At the optB88-vdW//r2SCAN+rVV10 level, the reaction O-[C3H9Si]* + Hf(NMe2)4 → O-Hf(NMe2)3* + [C3H9Si]NMe2 (Hf(NMe2)4 = tetrakis(dimethylamido)hafnium) at a full inhibitor layer of (dimethylamino)trimethylsilane (bound by SiMe3(NMe2) → SiC3H9* + C2H6N*; 0.8 per nm²) on bare amorphous HfO2 (1.19 nm² cell) (remark: not checked against measurements; one patch of a glass that a learned potential made) shows an E_TS relative to the separated reactants of -0.69 eV, a barrier height measured from the adsorbed state of 1.25 eV, a reaction energy with the products still adsorbed, referenced to the separated reactants of -2.11 eV and a reaction energy including product desorption, relative to the separated reactants of -1.07 eV. According to optB88-vdW//r2SCAN+rVV10, the reaction AlMe3 → AlMe2* + Me* (AlMe3 = trimethylaluminium) at a full inhibitor layer of aniline (bound by aniline → C6H6N* + ½ H2; 2.7 per nm²), less one molecule per cell, on bare W(110) (1.48 nm² cell) (remark: not checked against measurements) has an E_TS relative to the separated reactants of -1.62 eV, a barrier height measured from the adsorbed state of 0.10 eV and a reaction energy with the products still adsorbed, referenced to the separated reactants of -1.84 eV. According to optB88-vdW//r2SCAN+rVV10, the reaction [C5H14NSi]* + NiCp2 → C5H5* + [C5H14NSi]Ni(C5H5)* (NiCp2 = bis(cyclopentadienyl)nickel) at a full inhibitor layer of (dimethylamino)trimethylsilane (bound by SiMe3(NMe2) → SiC5H14N* + ½ H2; 1.9 per nm²) on Ru (0001), bare (1.57 nm² of surface per supercell) (remark: not checked against measurements; from a constrained structure, not a true saddle) has an E_TS relative to the separated reactants of 2.61 eV and a barrier height measured from the adsorbed state of 3.22 eV. According to rev-vdW-DF2//r2SCAN+rVV10, the reaction HfCp(OMe)3 → Hf(C5H5)(OMe)2* + OMe* (HfCp(OMe)3 = (cyclopentadienyl)trimethoxohafnium) at a full inhibitor layer of acetic acid (bound by AcOH → C2H3O2* + ½ H2; 6.7 per nm²) on bare Cu(111) (1.48 nm² cell) (remark: not checked against measurements; an unconfirmed saddle; the inhibitors move aside, over an unknown barrier) has an E_TS relative to the separated reactants of 1.90 eV, a barrier height measured from the adsorbed state of 2.28 eV and a change in transition-state energy due to the inhibitor (inhibited − uninhibited, most favorable site on each) of 2.07 eV. According to r2SCAN+rVV10, the reaction Ru(EtCp)(NC4H4) → C11H12NRu* + H* (by C-H scission, on the surface's metal atoms; Ru(EtCp)(NC4H4) = (ethylcyclopentadienyl)(pyrrolyl)ruthenium) at a full inhibitor layer of acetic acid (bound by AcOH → C2H3O2* + ½ H2; 5.6 per nm²) on bare TiN(100) surface (1.78 nm² of surface per supercell) (remark: not checked against measurements; from a constrained structure, not a true saddle; its electronic state is in doubt) has an E_TS relative to the separated reactants of 3.80 eV, a barrier height measured from the adsorbed state of 4.40 eV and a change in transition-state energy due to the inhibitor (inhibited − uninhibited, most favorable site on each) of 4.32 eV.